Calculated properties

At the r2SCAN+D3(BJ)-ATM level, Au2 Ba1 O4 (I4<sub>1</sub>/a) (under uniaxial strain of +2.4% in the [001] direction, other dimensions fixed) shows a lowest optical phonon frequency at Γ (imaginary shown as negative) of 83.88 cm^-1, a mean electronic dielectric constant ε<sub>∞</sub> of 5.957 and an isotropically averaged refractive index n(λ → ∞) of 2.441.